With PET-MAD-S 1.6 (machine-learned potential), we obtain for tetragonal Al2 In2 Sc3 Zr1 (I4mm, No. 107) a Voigt–Reuss–Hill shear modulus of 44.40 GPa, an aggregate Young's modulus Y (VRH) of 110.4 GPa, a maximum phonon frequency at Γ (simulation cell) of 303.6 cm^-1, a mixing energy relative to Zr2InAl and Sc2InAl in the P4/mmm structure of 10.10 meV/atom, a polycrystalline Poisson's ratio ν (Hill average) of 0.243 and a longitudinal sound velocity vl (polycrystalline) of 5.056 km s⁻¹. Calculations on rhombohedral Hg2 S2 Te3 Zn3 (R3m, No. 160) with PET-OMAD-S (machine-learned potential) yield a Voigt–Reuss–Hill shear modulus of 18.29 GPa, an aggregate Young's modulus Y (VRH) of 48.95 GPa, a stiffness matrix element C11 of 76.70 GPa, a stiffness matrix element C12 of 36.43 GPa, a stiffness matrix element C13 of 33.54 GPa and a stiffness matrix element C33 of 96.18 GPa. Calculations on orthorhombic selenious anhydride (P212121, No. 19) with DFT (r2SCAN) yield a Voigt–Reuss–Hill shear modulus of 17.91 GPa, an aggregate Young's modulus Y (VRH) of 41.35 GPa, a polycrystalline Poisson's ratio ν (Hill average) of 0.154, a longitudinal sound velocity vl (polycrystalline) of 3.265 km s⁻¹, a polycrystalline shear wave velocity of 2.087 km s⁻¹ and a θD from the mean sound velocity of 277.2 K. Calculations on trigonal Cd1 Mg3 S6 Zn2 (P3m1, No. 156) with PET-MAD-S 1.6+D3(BJ) (machine-learned potential) yield a Voigt–Reuss–Hill shear modulus of 21.31 GPa, an aggregate Young's modulus Y (VRH) of 57.61 GPa, a stiffness matrix element C11 of 93.95 GPa, a stiffness matrix element C12 of 51.06 GPa, a stiffness matrix element C13 of 45.63 GPa and a stiffness matrix element C33 of 110.0 GPa. Calculations on trigonal Al1 Ga2 P1 Sb2 (P3m1, No. 156) with hybrid DFT (HSE06) yield a Voigt–Reuss–Hill shear modulus of 37.61 GPa, an aggregate Young's modulus Y (VRH) of 93.66 GPa, a stiffness matrix element C11 of 113.9 GPa, a stiffness matrix element C12 of 34.28 GPa, a stiffness matrix element C13 of 30.86 GPa and a stiffness matrix element C33 of 132.2 GPa. Calculations on monoclinic S1 Se1 Sr5 Te3 (Cm, No. 8) with SevenNet-0 (machine-learned potential) yield a Voigt–Reuss–Hill shear modulus of 18.22 GPa, an aggregate Young's modulus Y (VRH) of 46.47 GPa, a maximum phonon frequency at Γ (simulation cell) of 178.8 cm^-1, a mixing energy relative to Sr5S4Se and Sr5Te4Se in the C2/m structure of 15.98 meV/atom, a polycrystalline Poisson's ratio ν (Hill average) of 0.276 and a longitudinal sound velocity vl (polycrystalline) of 3.630 km s⁻¹. Calculations on SnZnSeTe (Pm) with SevenNet-l3i5 (machine-learned potential) yield a Voigt–Reuss–Hill shear modulus of 7.10 GPa, an aggregate Young's modulus Y (VRH) of 17.63 GPa, a polycrystalline Poisson's ratio ν (Hill average) of 0.242, a longitudinal sound velocity vl (polycrystalline) of 1.977 km s⁻¹, a polycrystalline shear wave velocity of 1.153 km s⁻¹ and a θD from the mean sound velocity of 122.0 K. With SevenNet-l3i5 (machine-learned potential), we obtain for tetragonal Nb1 V1 W1 (I4mm, No. 107) a Voigt–Reuss–Hill shear modulus of 34.73 GPa, an aggregate Young's modulus Y (VRH) of 98.81 GPa, a stiffness matrix element C11 of 268.3 GPa, a stiffness matrix element C12 of 174.7 GPa, a stiffness matrix element C13 of 190.7 GPa and a stiffness matrix element C33 of 261.6 GPa.